[DFT (PBEsol)] Cs₂NiF₆ [Fm3̄m, no. 225]: effective mass of electrons = 5.66 m0
[r2SCAN meta-GGA] BaSrHfSnO₆ [P4/nmm, no. 129]: effective mass of electrons = 0.33 m0
[DFT (PBE)] Sr₂HfSnO₆ [P4/mbm, no. 127]: effective mass of electrons = 0.38 m0
[revPBE] SnPbSSe, 2D sheet, biaxially strained in plane by +0.75%: effective mass of electrons = 0.18 m0